- CaInSn (P21/c): r²SCAN real permittivity ε′ at 633 nm 8.8, Im(ε) at 633 nm 33
- monoclinic Bi<sub>4</sub>MnTe<sub>7</sub> (#12): r2SCAN+rVV10 shifted to the HSE06 gap n<sub>∞</sub> 4.53, electronic contribution to the dielectric constant 20.5, real part of the complex refractive index at 589 nm 5.63, birefringence in the long-wavelength limit 0.607, Δn at 589 nm 0.396, direct absorption onset at α = 1 μm⁻¹ 1.32 eV
- trigonal Li<sub>2</sub>ThSb<sub>2</sub> (#164): r2SCAN+rVV10 antimony 5p band centre (filled states only, valence band top at zero) -1.63 eV
- triclinic C<sub>19</sub>H<sub>14</sub>O<sub>2</sub> (#2): r2SCAN+rVV10 atomic volume 9.3 A^3/atom
- monoclinic Pb<sub>4</sub>VO<sub>5</sub>(BO<sub>3</sub>) (#14): r²SCAN mean Pb Bader volume 22.8 Å^3, mean V Bader volume 7.5 Å^3, mean B Bader volume 1.7 Å^3, mean O Bader volume 15.3 Å^3
- monoclinic WMo<sub>4</sub>Al (#12): r²SCAN 450 nm reflectance 57 %, 550 nm reflectance 59 %, 633 nm reflectance 59 %, 650 nm reflectance 59 %
- tetragonal Ti<sub>5</sub>NbAl<sub>2</sub> (#139): r²SCAN net spin moment 0.00 Bohr magnetons per atom
- Sc3MgPt2 (Pmc21): r²SCAN avg. Bader charge (Sc) 1.52 e, avg. Bader charge (Mg) 1.46 e, avg. Bader charge (Pt) -3.01 e